r²SCAN predicts that vanadium at the coincidence-lattice interface of copper (111) with the titanium-terminated (111) face of TiN (solute on an Cu site 1.1 Å from the interface, one per 0.66 nm², 4:3 cell match, 30° rotation, TiN strain -2.4% and -2.4%) (remark: not checked against measurements; an idealized interface, with no sites tried inside the TiN) has a dopant or impurity segregation energy, bulk Cu substitutional site as zero (negative if trapped) of -0.25 eV.

r2SCAN+rVV10//rev-vdW-DF2 predicts that CH3C(CH2)CH3 adsorbed on Si-terminated Mo3Si(110) precovered with 14.8 Si per nm² (1.35 nm² cell) (remark: the same calculation in rev-vdW-DF2 missed its lab check on clean surfaces; the surface itself rearranges; the layer rearranges into a higher form than its reference, and a lower one may exist; an adsorbed state may be short-lived; the layer has a lower arrangement that the search missed; it binds differently on the clean surface) has a ΔE_ads relative to the clean surface (positive = weaker adsorption) of -0.99 eV.

rev-vdW-DF2 predicts that a single Ta atom adsorbed on monolayer 1T-SnS₂ (including reactions with the surface) (remark: the same calculation in r2SCAN+rVV10 missed its lab check; it reacts with the surface, and a lower structure may well be missing) has an adsorption energy relative to the isolated gas-phase atom (positive = exothermic) of 7.52 eV.

r2SCAN on r2SCAN+rVV10 geometries predicts that reacted acetic acid (split into C2H3O2 (on Zn) and H (on F)) on fluorinated wurtzite ZnO(0001), with 5.6 bridging F per nm² (0.92 nm⁻² coverage) (remark: the slab has an unscreened polarization field; other products may be lower) has a ΔE_vac relative to the adsorbate-free surface of -0.21 eV.

PBEsol (partly with r2SCAN force constants) + T-matrix and Boltzmann transport gives C-site Re (Re_C) in 4H-SiC (4H, C k site, charge state +1, 2 unpaired electrons, off-site Re, free-carrier scattering neglected, directionally averaged) (remark: the same calculation in r2SCAN missed its lab check on dopants that give free carriers; the defect's scattering is probably a little low; leaves out scattering by the defect's spin or reorientation; from a small supercell, whose images affect the defect strongly) a defect concentration at which κ_latt(300 K) is 10% below its defect-free value of 7.4e+17 cm^-3 and a defect concentration at which κ_latt(300 K) is 50% below its defect-free value of 1.8e+19 cm^-3.

HSE06 on r2SCAN geometries predicts that GaP (F-43m) with C on 3.12% of the P sites (7.7×10²⁰ cm⁻³) (periodic array of neutral dopants, at the undoped r2SCAN lattice, no spin-orbit coupling) (remark: not checked against measurements) has a band velocity renormalization v/v_undoped at the Fermi surface (corrected for Brillouin-zone folding) of 0.99, a spectral weight retained by the unfolded band at E_F of 98 %, a contribution of carbon orbitals to the band on the Fermi surface (FS) of 2.0 % and a replaced-atom character of the undoped band at the Fermi surface of 2.3 %.

LDA gives monoclinic (P21/c) HfO2 with Al on 12.5% of the cation sites and compensating vacancies on 3.12% of the O sites (clamped to the polar phase's (001) plane at -2% biaxial strain, in its own lowest orientation, one quasi-random Hf28Al4O62 cell) (remark: not checked against measurements; a more distorted form of the stress-free polar phase is lower) an energy above the polar Pca2_1 film of -74.0 meV per formula unit.

RPBE gives Hf diffusion in bulk hcp Ru (remark: the same calculation in r2SCAN missed its lab check) a diffusion activation energy Q, including any defect formation of 4.51 eV.